Simulation summary

formula & symmetry & system & theory & V/N [Å³/atom] \\
\hline
CdSiN$_{2}$ & P3m1, trigonal & 3 GPa & PBE & 12.2 \\
GaAl$_{2}$P$_{3}$ & I$\bar{4}$m2, tetragonal & - & PBEsol & 20.4 \\
ordered MoS$_{0.25}$Se$_{1.75}$ & P3m1, trigonal & (0001) biaxial strain, ε = -1% & PET-MAD-S 1.6+D3(BJ) (machine-learned potential) & 20.0 \\
Sr$_{2}$ZnSn$_{3}$O$_{9}$ & P4/mmm, tetragonal & 4.5 GPa & PET-OMAD-S (machine-learned potential) & 12.8 \\